smooth, adsorbate-free (110)-oriented BCC Mo surface, 112 Å² surface cell by LAK + Boltzmann transport (remark: the same calculation in r2SCAN missed its lab check) -> complement of the specularity parameter, 1 - p (0 for specular scattering) 0.093, surface-scattering contribution to the resistivity–thickness product per surface, thick-film limit, averaged over current directions 1.02 μΩ cm nm, thickness-normalised excess resistivity Δρ·d for one surface of a thick film, current in the [001] direction 1.30 μΩ cm nm, thickness-normalised excess resistivity Δρ·d for one surface of a thick film, current in the [1-10] direction 0.74 μΩ cm nm, pre-relaxation diffuseness 1 - p of electron scattering (0 if perfectly specular) 0.105, thickness-normalised excess resistivity Δρ·d for one surface of a thick film, 100% diffuse scattering 10.89 μΩ cm nm
hcp Ru(11-20) roughened by a compact island of about half a monolayer of its own atoms, 80 Å² surface cell by PBEsol + Boltzmann transport (remark: the same calculation in r2SCAN missed its lab check) -> complement of the specularity parameter, 1 - p (0 for specular scattering) 0.755, surface-scattering contribution to the resistivity–thickness product per surface, thick-film limit, averaged over current directions 5.84 μΩ cm nm, thickness-normalised excess resistivity Δρ·d for one surface of a thick film, current in the [0001] direction 3.42 μΩ cm nm, thickness-normalised excess resistivity Δρ·d for one surface of a thick film, current in the [1-100] direction 8.26 μΩ cm nm
N-covered fcc Cu(111), 5.6 N atoms nm⁻², random deposition followed by annealing, mean of 2 samples, 89 Å² surface cell by PBEsol + Boltzmann transport (remark: the same calculation in r2SCAN missed its lab check; some of the deposited atoms didn't stay) -> complement of the specularity parameter, 1 - p (0 for specular scattering) 0.883, dρ/d(1/t) per surface in the thick-film limit 10.20 μΩ cm nm